| Formula | Space group | Case | Theory | Remark | Result | experimental value |
|---|---|---|---|---|---|---|
| Sn4Ge2Se3Te3 | P3m1, No. 156 | - | DFT-PBEsol | - | calculated electronic gap between occupied and empty levels 0.157 eV | - |
| NbVP2 | Imm2, No. 44 | (010) surface, 6.6 Å thin film | DFT-PBE | - | ⟨d_NN⟩ 2.425 angstrom; vertical distance between the film's topmost and bottommost nuclei 5.513 angstrom; shortest nearest-neighbor distance 2.348 angstrom | - |
| Ru2Pt | Immm, No. 71 | - | SevenNet-l3i5 (machine-learned potential) | - | atomic volume 14.5 A^3/atom | - |
| IrCoGeSi | P21 | (100) surface, 14.1 Å film | DFT-PBE | - | E_surf 1.16 J m⁻² | - |
| CrPI | R3m, No. 160 | two-dimensional structure, thickness of 4 layers | rev-vdW-DF2 | - | electronic DOS in a window of about ±0.2 eV centered on the Fermi energy 0.616 states/eV per atom; DOS spin polarization near E_F 98.46 %; maximum spin magnetic moment on a single atom 2.363 μ_B | - |
| Ba2SrTi3O9 | P4mm, No. 99 | neutral oxygen vacancy (VO) (site 4 of 6), 30-atom cell, chemical potentials of the pure elements | DFT-PBEsol | - | defect formation energy 5.19 eV | - |
| ordered GeS0.75Se1.25 | C2, No. 5 | (100) surface, 5.1 Å thin film | DFT-PBE | - | CBM depth below vacuum 4.40 eV | - |
| InGa2AlSb3As | Cm | - | SevenNet-l3i5 (machine-learned potential) | - | polycrystalline longitudinal sound velocity 3.615 km/s; transverse sound velocity v_t of the polycrystalline aggregate 1.897 km/s; Debye temperature Θ_D from the average sound velocity 203.8 K | - |
| nantokite (CuCl) | - | (110) surface, 9.4 Å thin film | DFT-r2SCAN | - | VBM depth below vacuum 5.35 eV | - |
| Pb2O3 | Cmcm, No. 63 | (010) surface, 11.1 Å thin film | DFT-PBEsol | - | E_surf 0.33 J m⁻² | - |
| AgCu | - | slab cut parallel to the (001) plane, approximately 9 Å thick, with Ni on the outermost Ag sites | optB86b-vdW | - | magnetic moment per atom 0.03 μB/atom | - |
| Sr2TiNbO6 | I4/m | (100) surface, 5.6 Å film | DFT-PBE | - | E_surf 1.01 J m⁻² | - |
| NiAs-type NiTe | - | - | DFT-PBEsol | - | a 3.963 angstrom; c-axis length 5.175 angstrom; D_calc 8.789 g/cm3; ⟨d_NN⟩ 2.608 angstrom; shortest nearest-neighbor distance 2.588 angstrom | a = 3.98 Å (hP4), density = 8.5 g/cm³ (NiAs type, X-ray density, X-ray powder diffraction) |
| NaTiAsCl | R3m, No. 160 | (11-20) surface, 5.2 Å thin film | DFT (LDA) | - | calculated E_gap 0.00 eV | - |
| CsGeBrCl2 | Cm, No. 8 | - | DFT (LDA) | doubtful | E_f -1.61 eV atom⁻¹ | - |
| YNbO4 | P21, No. 4 | (100) surface, 15.3 Å thin film | HSE06+D3(BJ)-ATM | - | calculated direct band gap 4.083 eV | bulk YNbO4 (C2/c): band gap = 4.1 eV |
| RbAsF6 | R-3, No. 148 | - | DFT-PBE | - | E_f -2.43 eV atom⁻¹ | - |
| Li4Cd2SiGeO8 | C2, No. 5 | - | revTPSS | doubtful: it includes the strain energy of another functional's geometry | E_f -1.93 eV atom⁻¹ | - |
| β-ZrSi | Cmcm | (001) surface, 13.1 Å film | DFT (LDA) | doubtful: it includes the strain energy of another functional's geometry | E_surf 2.15 J m⁻² | - |
| Fe2Ni3 | - | (100) film, about 7 Å thick ({211} on the underlying cubic axes), with Mn for the outermost Fe | DFT-PBE | - | electronic DOS in a window of about ±0.2 eV centered on the Fermi energy 0.859 states/eV per atom; DOS spin polarization near E_F -59.97 %; maximum spin magnetic moment on a single atom 4.080 μ_B | - |
| HfSn2S2Se4 | Cm, No. 8 | - | AM05 | doubtful: the gap is so narrow that the bands may be inverted | hole effective mass (harmonic mean over directions) 0.336 m_0 | - |
| HgCd2S2Se | P3m1 | (11-20) surface, 8.4 Å film | PBE+D4 | - | calculated direct band gap 1.272 eV | - |
| In2GaAl2P5 | Cm, No. 8 | - | HSE06@PBE | - | calculated E_gap 1.90 eV | - |
| body-centered cubic Pb | - | - | DFT (LDA) | - | calculated E_gap 0.00 eV | Pb (Fm-3m): band gap = 0 eV (a metal, no gap) |